DFT results

r2SCAN meta-GGA run on Hf6AuAs2 in P-62m finished: average DOS within approximately ±0.2 eV of the Fermi level = 0.519 states/eV per atom
DFT (PBEsol) run on ZrTa₂WC₄ (100) in #119, 11.2 Å thin film finished: average DOS within approximately ±0.2 eV of the Fermi level = 0.324 states/eV per atom
HSE06 hybrid DFT run on Sc₂BiS in #166 finished: average DOS within approximately ±0.2 eV of the Fermi level = 0.409 states/eV per atom, mean Fermi velocity ⟨vF⟩ = 5.465 10⁵ m/s
DFT (PBEsol) run on IrRhZnAl in #216 finished: average DOS within approximately ±0.2 eV of the Fermi level = 0.257 states/eV per atom, mean Fermi velocity ⟨vF⟩ = 8.880 10⁵ m/s, isotropic shear modulus μ (Hill approximation) = 113.6 GPa, Hill-averaged Young's modulus = 292.2 GPa, elastic stiffness coefficient c11 = 350.7 GPa, elastic stiffness coefficient c12 = 166.2 GPa
DFT-LDA run on BaIr₈P₄ (110) in #87, 7.3 Å thin film finished: average DOS within approximately ±0.2 eV of the Fermi level = 0.461 states/eV per atom
r2SCAN meta-GGA run on Sc₂Zr₃Zn₂ (11-20) in #160, 4.8 Å thin film (remark: doubtful: the average over energy may be far from the value at the Fermi level itself, and can even change the other way) finished: average DOS within approximately ±0.2 eV of the Fermi level = 1.216 states/eV per atom
HSE06 hybrid DFT run on Ca₂LaZn₂Ga₂ in #166 finished: average DOS within approximately ±0.2 eV of the Fermi level = 0.379 states/eV per atom
v2-sregTM run on TiNi₅Cu₂ (100) in #139, 5.4 Å thin film finished: average DOS within approximately ±0.2 eV of the Fermi level = 0.888 states/eV per atom
PBEsol+SOC run on hcp Ni (10-11) in #194, 3.7 Å thin film finished: average DOS within approximately ±0.2 eV of the Fermi level = 2.077 states/eV per atom, largest local spin magnetic moment μ_spin = 0.767 μ_B, maximum absolute site-resolved orbital moment m_orb = 0.094 μ_B
DFT (PBEsol) run on CoAgAl2 in I-4m2, (100) surface, 9.1 Å film (remark: doubtful) finished: average DOS within approximately ±0.2 eV of the Fermi level = 0.620 states/eV per atom
r2SCAN meta-GGA run on CaLa₂Zn (110) in #99, 5.2 Å thin film finished: average DOS within approximately ±0.2 eV of the Fermi level = 1.165 states/eV per atom
SG4 run on Ba₆Mg₂In (100) in #69, 9.1 Å thin film finished: average DOS within approximately ±0.2 eV of the Fermi level = 1.118 states/eV per atom
DFT-LDA run on In₂GaTe₃ (110) in #139, 9.1 Å thin film (remark: doubtful) finished: average DOS within approximately ±0.2 eV of the Fermi level = 0.430 states/eV per atom
r²SCAN+D3(BJ)-ATM run on TiAu₃Zn₂ in #123 finished: average DOS within approximately ±0.2 eV of the Fermi level = 0.428 states/eV per atom, electron spin polarization in an energy window around EF = 8.72 %, largest local spin magnetic moment μ_spin = 0.849 μ_B
r2SCAN meta-GGA run on Nb₄Au (001) in #12, 10.8 Å thin film finished: average DOS within approximately ±0.2 eV of the Fermi level = 1.008 states/eV per atom
r2SCAN meta-GGA run on Pd2NiSb6 in P-31m, (10-10) surface, 5.7 Å film (remark: doubtful) finished: average DOS within approximately ±0.2 eV of the Fermi level = 0.463 states/eV per atom
HISS run on TiTa2Se4 in C2/m finished: average DOS within approximately ±0.2 eV of the Fermi level = 0.232 states/eV per atom, electron spin polarization in an energy window around EF = 46.46 %, largest local spin magnetic moment μ_spin = 1.496 μ_B
MGGAC run on NbAu₄, (0001) thin film, ~12 Å thick ({111} of the parent cubic lattice) finished: average DOS within approximately ±0.2 eV of the Fermi level = 0.474 states/eV per atom
HSE06 hybrid DFT run on MnSbTe in P3m1, sheet, 2 layers finished: average DOS within approximately ±0.2 eV of the Fermi level = 0.354 states/eV per atom, electron spin polarization in an energy window around EF = -7.03 %, largest local spin magnetic moment μ_spin = 3.910 μ_B
r²SCAN+rVV10 run on SrNiGe₃ (100) in #107, 8.7 Å thin film (remark: doubtful) finished: average DOS within approximately ±0.2 eV of the Fermi level = 0.406 states/eV per atom
DFT-LDA run on TaPtCuZn in F-43m finished: average DOS within approximately ±0.2 eV of the Fermi level = 0.334 states/eV per atom, mean Fermi velocity ⟨vF⟩ = 2.851 10⁵ m/s
DFT (PBEsol) run on Hf3Mn2Ir in P4/mmm, (101) surface, 12.0 Å film finished: average DOS within approximately ±0.2 eV of the Fermi level = 0.644 states/eV per atom, electron spin polarization in an energy window around EF = -16.58 %, largest local spin magnetic moment μ_spin = 3.885 μ_B
DFT (PBEsol) run on SmCoGe (100) in #62, 10.9 Å thin film finished: average DOS within approximately ±0.2 eV of the Fermi level = 3.470 states/eV per atom, electron spin polarization in an energy window around EF = 86.15 %, largest local spin magnetic moment μ_spin = 5.586 μ_B
DFT (PBEsol) run on CaRuCoAs₂ in #119 finished: average DOS within approximately ±0.2 eV of the Fermi level = 0.451 states/eV per atom, isotropic shear modulus μ (Hill approximation) = 36.82 GPa, Hill-averaged Young's modulus = 93.67 GPa, elastic stiffness coefficient c11 = 197.3 GPa, elastic stiffness coefficient c12 = 88.59 GPa, elastic stiffness coefficient c13 = 63.61 GPa
DFT (PBEsol) run on AuGa (10-10) in #194, 10.0 Å thin film finished: average DOS within approximately ±0.2 eV of the Fermi level = 0.430 states/eV per atom
r²SCAN+SOC run on Hf₂As (10-10) in #189, 18.7 Å thin film finished: average DOS within approximately ±0.2 eV of the Fermi level = 0.589 states/eV per atom
r2SCAN meta-GGA run on BaMn₂PAs in #107 finished: average DOS within approximately ±0.2 eV of the Fermi level = 0.589 states/eV per atom, electron spin polarization in an energy window around EF = -21.55 %, largest local spin magnetic moment μ_spin = 2.197 μ_B
HSE06 hybrid DFT run on Sc4TiIr5 in P4/mmm, (110) surface, 6.5 Å film finished: average DOS within approximately ±0.2 eV of the Fermi level = 0.397 states/eV per atom
OFR2 run on SrAu2Ge2 in P4/nmm finished: average DOS within approximately ±0.2 eV of the Fermi level = 0.418 states/eV per atom
DFT (PBEsol) run on SnGeSi in Imma finished: average DOS within approximately ±0.2 eV of the Fermi level = 0.074 states/eV per atom
DFT-LDA run on Ge₃Si₆C (11-20) in #160, 7.5 Å thin film (remark: doubtful: the cells may differ in a second way, such as a distortion that only some of them made, so their differences needn't come from the stated change) finished: average DOS within approximately ±0.2 eV of the Fermi level = 0.236 states/eV per atom
DFT-LDA run on ScZrBi, (001) thin film, around 8 Å in thickness, indices relative to the ordered structure's axes, outermost Sc exchanged for Lu finished: average DOS within approximately ±0.2 eV of the Fermi level = 0.813 states/eV per atom